Ga2O3 (amorphous), O atom (bonded to 2 Ga at 1.83 to 1.89 Å), melt-quench model no. 5, without defects by HSE06 on r2SCAN geometries (remark: such values missed their lab check; a learned potential made the glass; the sign means little, as η is near 1) => ¹⁷O quadrupole coupling constant (C_Q) -5.02 MHz